First-principles data

clean GaP (001) 2×4 mixed-dimer structure, reaction Si2H6(g) → SiH3* + SiH3* (dissociative adsorption; SiH3 goes to the Ga atom and SiH3 to the P atom) at the two atoms of one dimer (bare Ga and bare P), slab area 2.36 nm² per cell by r2SCAN+rVV10 => TS bond length of the new Si-Ga bond 2.96 Å, TS bond length of the new Si-P bond 2.39 Å, Si-Si distance at the transition state (a bond that the reaction breaks) 2.55 Å